First-principles data

[r²SCAN] GaInNSb (space group R3m, No. 160) (remark: doubtful): mean Fermi speed = 4.430 10⁵ m/s